{"compound": "W₂NbCN₂", "space_group": "Imm2, #44", "method": "DFT-PBEsol", "elastic Debye temperature [K]": 516.6}
{"compound": "ScNbO₄", "space_group": "C2/c, #15", "method": "optPBE-vdW", "elastic Debye temperature [K]": 489.6}
{"compound": "Ti₂NbAl₃", "space_group": "Cmmm, #65", "method": "DFT-HSE06", "elastic Debye temperature [K]": 557.5}
{"compound": "Rb₄ZnP₂", "space_group": "R3̄m, #166", "method": "DFT-HSE06", "elastic Debye temperature [K]": 157.0}